{"compound": "CsRbTlBi(010) slab", "space_group": "#44", "system": "12.5 Å thick layer", "method": "r2SCAN meta-GGA", "surface energy [J/m2]": 0.20}
{"compound": "AgCu(110) slab", "space_group": "#123", "system": "8.2 Å thick layer", "method": "DFT (PBEsol)", "surface energy [J/m2]": 1.37}
{"compound": "SrRuGe₃(100) slab", "space_group": "#107", "system": "8.9 Å thick layer", "method": "HSE06 hybrid DFT", "remark": "doubtful: it includes the strain energy of another functional's geometry", "surface energy [J/m2]": 0.94}
{"compound": "La₂PtSe(11-20) slab", "space_group": "#194", "system": "10.3 Å thick layer", "method": "rev-vdW-DF2", "remark": "doubtful: it includes the strain energy of another functional's geometry", "surface energy [J/m2]": 1.08}